Mo₃Ca₂N₇ (No. 113) by r2SCAN (remark: the magnetic order is undecided) => largest local moment 0.22 μ_B, saturation magnetization 0.05 T, modulus of the electron spin polarization P(EF) 78 %
SnCo₂Th₂ (No. 71) by r2SCAN => largest local moment 1.34 μ_B, saturation magnetization 0.00 T, modulus of the electron spin polarization P(EF) 0.0 %, energy advantage of parallel spin alignment over the best alternative arrangement -24 meV per magnetic atom